Calculated properties

crystal; system; method; remark; quadrupole coupling C_Q of ¹⁷O [MHz]; field-gradient asymmetry η
amorphous Ga-Zn mixed oxide with a molar Ga-to-Zn ratio of 1:1; "O atom (bonded to 2 Ga and 1 Zn; 3.85 Å from the defect) at interstitial H (charge +1; as a hydroxyl; nearest metals Ga at 2.4 Å, Ga at 2.5 Å, Ga at 2.5 Å, Zn at 2.6 Å and Zn at 2.7 Å)"; DFT (r2SCAN); "such values missed their lab check; a learned potential made the glass"; 5.91; 0.61